Computed values

Q: What does r2SCAN ΔSCF on HSE06 geometries give for a Si atom (bonded to 4 O at 1.56 to 1.69 Å; 2.9 Å from the defect's centre; 1.0 Å into the amorphous SiO2 from the interface) at an O vacancy with added Cl (charge +1; 0.1 Å into the amorphous SiO2 from the interface) in a stack of (100)-oriented orthorhombic Hf0.5Zr0.5O2 on amorphous SiO2 (remark: atoms' shifts narrowly missed their lab check; one small model of the interface; the alloy is an ordered stand-in; the frozen core made Si's shifts 12% too large in test molecules)?
A: The Si 2p core-electron binding energy shift (ΔCEBE), zeroed at the interior average of the amorphous SiO2 film without the defect is 0.38 eV.

Q: What does PBEsol ΔSCF on HSE06 geometries give for a Si atom (bonded to 4 Si at 2.34 to 2.37 Å; 3.8 Å from the defect's centre; 6.5 Å into the Si from the other interface) at a Si vacancy (charge 0; 8.6 Å into the Si from the interface) in a stack of (110)Si/SiO2 structure (remark: atoms' shifts narrowly missed their lab check; one small model of the interface; the frozen core made Si's shifts 12% too large in test molecules)?
A: The Si 2p CLS vs. the average BE inside defect-free Si is -0.09 eV, the initial-state (IS) core-level shift ΔEIS of Si 2p, with the mean binding energy inside the defect-free silicon taken as zero is -0.04 eV and the final-state shift ΔEFS(Si 2p) from the mean line inside defect-free Si is -0.05 eV.

Task: estimate the PBEsol ΔSCF on HSE06 geometries result for a Si atom (bonded to 4 Si at 2.34 to 2.35 Å; 2.7 Å from the defect's centre; 7.1 Å into the Si from the Si/SiO2 interface at the channel's lower face) at interstitial H (charge -1; 7.4 Å into the Si from the Si/SiO2 interface at the channel's lower face) in a stack of Hf0.5Zr0.5O2/SiO2 on Si(001) (remark: atoms' shifts narrowly missed their lab check; one small model of the interface; the frozen core made Si's shifts 12% too large in test molecules).
Answer: XPS binding-energy shift of Si 2p from the same atom's defect-free value -0.38 eV, Si 2p binding-energy shift excluding final-state screening, vs. the same atom with no defect -0.35 eV and core-hole screening contribution to the Si 2p shift with respect to the same atom in the absence of the defect -0.03 eV

Task: estimate the HSE06 ΔSCF result for a Si atom (bonded to 3 O at 1.65 to 1.66 Å and 1 Si at 2.58 Å; 1.6 Å from the defect's centre; 5.2 Å into the amorphous SiO2 from the interface at the Si face (0001) of 4H-SiC) at an O vacancy (charge 0; 3.9 Å into the amorphous SiO2 from the interface at the Si face (0001) of 4H-SiC) in a stack of N-incorporated SiO2 on the polar surfaces of 4H-SiC (remark: atoms' shifts narrowly missed their lab check; one small model of the interface; the frozen core made Si's shifts 12% too large in test molecules).
Answer: XPS binding-energy shift of Si 2p from the same atom's defect-free value -0.87 eV

Q: What does PBEsol ΔSCF on HSE06 geometries give for a Si atom (bonded to 4 Si at 2.34 to 2.35 Å; 2.6 Å from the defect's centre; 7.5 Å into the Si from the interface) at interstitial H (charge -1; 7.3 Å into the Si from the interface) in a stack of pseudomorphic Si0.5Ge0.5 on Si(001) (remark: atoms' shifts narrowly missed their lab check; one small model of the interface; the frozen core made Si's shifts 12% too large in test molecules; includes this model's interface dipole)?
A: The Si 2p CLS vs. the mean BE in the defect-free Si0.5Ge0.5 interior is -0.42 eV, the ΔE_init(Si 2p) relative to the mean binding energy inside defect-free Si0.5Ge0.5 is -0.45 eV and the Si 2p CLS, final-state term (zero at the mean line inside defect-free Si0.5Ge0.5) is 0.03 eV.

Task: estimate the PBEsol ΔSCF on r2SCAN geometries result for substitutional palladium on the silicon site (Pd_Si) in 4H-SiC in #186 (4H polytype, charge +2, on the Si site with 4 C at 1.89 to 1.90 Å, atom: Si with 4 C at 1.87 to 1.90 Å, 3.1 Å from the defect) (remark: such values missed their lab check; the frozen core may make Si's shifts 10 to 20% too large).
Answer: ΔEB(Si 2p) relative to the same site in the perfect lattice 0.71 eV and Si 2p binding energy minus its site-averaged value in the defect-free lattice 0.73 eV

Q: What does r2SCAN ΔSCF on HSE06 geometries give for a Si atom (bonded to 4 O at 1.59 to 1.81 Å; 3.5 Å from the defect's centre; 1.8 Å into the amorphous SiO2 from the interface) at an O vacancy with added 2 H (charge +4; 0.5 Å into the amorphous SiO2 from the interface) in a stack of monoclinic HfO2(001) on amorphous SiO2 (remark: atoms' shifts narrowly missed their lab check; one small model of the interface; atoms move off their sites; the passivant doesn't stay bonded at the defect; the frozen core made Si's shifts 12% too large in test molecules)?
A: The Si 2p core-electron binding energy shift (ΔCEBE), zeroed at the interior average of the amorphous SiO2 film without the defect is 1.65 eV.

Q: What does PBEsol ΔSCF on HSE06 geometries give for a Si atom (bonded to 3 O at 1.63 to 1.67 Å and 1 Si at 2.37 Å; 1.4 Å from the defect's centre; 2.5 Å into the amorphous SiO2 from the interface) at an O vacancy (charge 0; 3.1 Å into the amorphous SiO2 from the interface) in a stack of a-Al2O3/a-SiO2 stack (remark: atoms' shifts narrowly missed their lab check; one small model of the interface; the frozen core made Si's shifts 12% too large in test molecules)?
A: The XPS binding-energy shift of Si 2p from the same atom's defect-free value is -0.60 eV, the Si 2p binding-energy shift excluding final-state screening, vs. the same atom with no defect is -0.16 eV and the core-hole screening contribution to the Si 2p shift with respect to the same atom in the absence of the defect is -0.44 eV.